Q: What does AM05 give for Mg3ZnGa2P2N8 (space group P1)?
A: The reciprocal of the direction-averaged inverse hole effective mass is 1.320 mₑ.